Simulation summary

At the PBEsol on r²SCAN geometries level, an extra Ta atom in amorphous Ta36Si14N50 (relaxed from the largest voids, mean over sites) (remark: the same calculation in r2SCAN missed its lab check; a learned potential made the glass; the glass settled further at some sites; other atoms move most in some hops; single hops understate the barrier to diffusion) shows an E_m of the easiest single hop of 2.10 eV and a saddle-point energy of the lowest-barrier hop relative to bulk Ta of 1.23 eV.
According to RPBE on r²SCAN geometries, an extra Al atom in amorphous Ta50Si20N30 (relaxed from the largest voids, mean over sites) (remark: the same calculation in r2SCAN missed its lab check; a learned potential made the glass; other atoms move most in some hops; single hops understate the barrier to diffusion) has an E_m of the easiest single hop of 1.41 eV and a saddle-point energy of the lowest-barrier hop relative to bulk Al of 2.04 eV.
According to r²SCAN, Mo interstitial in a-TiN (relaxed from the largest voids, mean over sites) (remark: this method missed its lab check; a learned potential made the glass; the glass settled further at some sites; single hops understate the barrier to diffusion) has an E_m of the easiest single hop of 2.09 eV and a saddle-point energy of the lowest-barrier hop relative to bulk Mo of 3.12 eV.
According to RPBE on r²SCAN geometries, Cu interstitial in a-Ni50Zr50 (relaxed from the largest voids, mean over sites) (remark: the same calculation in r2SCAN missed its lab check; a learned potential made the glass; single hops understate the barrier to diffusion) has an E_m of the easiest single hop of 0.67 eV.